Computed values

Sc9Al6C2N13 in Cm, No. 8, far pair; DFT (PBEsol) (remark: doubtful: the reference from which the result counts may be unsound); pair interaction energy (negative = attractive): -0.060 eV
ordered GaSb0.125As0.875 in Fmm2, No. 42, close pair; SevenNet-l3i5 (machine-learned potential); pair interaction energy (negative = attractive): -0.023 eV
Mg6Zn6S5ClSe6 in Cm, No. 8, close pair; DFT (PBE) (remark: doubtful); pair interaction energy (negative = attractive): 0.003 eV
InGa7As7Se in P1, No. 1, far pair; DFT (r2SCAN) (remark: doubtful: it includes the strain energy of another functional's geometry); pair interaction energy (negative = attractive): 0.083 eV
Si7P in R-3m, close pair; PET-OMAD-S (machine-learned potential); pair interaction energy (negative = attractive): 0.150 eV
Ca8SCl15 in Cm, far pair; DFT-LDA (remark: doubtful: it includes the strain energy of another functional's geometry); pair interaction energy (negative = attractive): -0.009 eV
W4PS5Se2 in Cm, No. 8, middle pair; PET-OMAD-S+D3(BJ) (machine-learned potential); pair interaction energy (negative = attractive): 0.250 eV
Nb2Sn2S5ClSe2 in P3m1, middle pair; PBE+D3(BJ) (remark: doubtful); pair interaction energy (negative = attractive): 0.554 eV